DFT results

crystal	system	theory	remark	result
a free-standing (110) film of 8 cation layers cut from monoclinic (P21/c) ZrO2	with 2 × (O replaced by 2 F) on each face per 39 Å² cell	r²SCAN+rVV10	not checked against measurements	effective CN in cation plane 1, numbered from the surface inward and averaged over both faces 5.5; effective CN in cation plane 2, numbered from the surface inward and averaged over both faces 6.8; effective CN in cation plane 3, numbered from the surface inward and averaged over both faces 6.8; effective CN in cation plane 4, numbered from the surface inward and averaged over both faces 6.7
slab model of the tetragonal HfO$_{2}$ (100) surface (P42/nmc, free-standing, 5 cation layers)	clean slab, indexed to a 3.6 × 3.6 × 5.2 Å bulk cell	r²SCAN+rVV10	not checked against measurements	effective CN in cation plane 1, numbered from the surface inward and averaged over both faces 5.7; effective CN in cation plane 2, numbered from the surface inward and averaged over both faces 7.1; effective CN in cation plane 3, numbered from the surface inward and averaged over both faces 6.2
free-standing (110) film of 10 cation layers cut from zinc blende (F-43m) ZnO	clean slab, indexed to a 4.5 × 4.5 × 4.5 Å bulk cell	r²SCAN+rVV10	not checked against measurements	effective CN in cation plane 1, numbered from the surface inward and averaged over both faces 2.9; effective CN in cation plane 2, numbered from the surface inward and averaged over both faces 4.0; effective CN in cation plane 3, numbered from the surface inward and averaged over both faces 4.0; effective CN in cation plane 4, numbered from the surface inward and averaged over both faces 4.0; effective CN in cation plane 5, numbered from the surface inward and averaged over both faces 4.0
a free-standing (100) film of 6 cation layers cut from θ (C2/m) Al2O3	indexed on a 11.8 × 2.9 × 5.6 Å cell, 2×1 cell, with 2 NH3 taken up on each face per 33 Å² cell	r²SCAN+rVV10	not checked against measurements	effective CN in cation plane 1, numbered from the surface inward and averaged over both faces 4.7; effective CN in cation plane 2, numbered from the surface inward and averaged over both faces 4.9; effective CN in cation plane 3, numbered from the surface inward and averaged over both faces 4.9
isolated TiO$_{2}$(110) slab of 12 cation layers cleaved from bulk anatase (I41/amd)	clean surface	r²SCAN+rVV10	not checked against measurements	effective CN in cation plane 1, numbered from the surface inward and averaged over both faces 4.0; effective CN in cation plane 2, numbered from the surface inward and averaged over both faces 5.4; effective CN in cation plane 3, numbered from the surface inward and averaged over both faces 5.9; effective CN in cation plane 4, numbered from the surface inward and averaged over both faces 5.9; effective CN in cation plane 5, numbered from the surface inward and averaged over both faces 5.9; effective CN in cation plane 6, numbered from the surface inward and averaged over both faces 5.9
slab model of the tetragonal Hf$_{0.5}$Zr$_{0.5}$O$_{2}$ (100) surface (P42/nmc, free-standing, 8 cation layers)	indices based on a 3.6 × 3.6 × 5.2 Å unit cell, layered Hf/Zr ordering, 3 adsorbed H$_{2}$O per face, 37 Å² surface cell	r²SCAN+rVV10	not checked against measurements; it may have no barrier to the lower form; only metastable	effective CN in cation plane 1, numbered from the surface inward and averaged over both faces 6.3; effective CN in cation plane 2, numbered from the surface inward and averaged over both faces 7.1; effective CN in cation plane 3, numbered from the surface inward and averaged over both faces 6.6; effective CN in cation plane 4, numbered from the surface inward and averaged over both faces 6.8
free-standing wurtzite (P6_3mc) AlN(0001) slab with 6 cation layers	2×2 periodicity, ion pairs adsorbed at 2 per 33 Å², NH$_{2}$⁻ on the positive side and H⁺ on the negative side	r²SCAN+rVV10	not checked against measurements	cation layer 1 effective coordination number (layers numbered from the +P face) 3.7; cation layer 2 effective coordination number (layers numbered from the +P face) 3.8; cation layer 3 effective coordination number (layers numbered from the +P face) 3.8; cation layer 4 effective coordination number (layers numbered from the +P face) 3.9; cation layer 5 effective coordination number (layers numbered from the +P face) 3.9; cation layer 6 effective coordination number (layers numbered from the +P face) 3.8
freestanding (101)-oriented rutile GeO$_{2}$ (P42/mnm) film 2 cation layers thick	clean surface	r²SCAN+rVV10	not checked against measurements; the film left that phase as it relaxed, and what it became depends on the search	effective CN in cation plane 1, numbered from the surface inward and averaged over both faces 4.0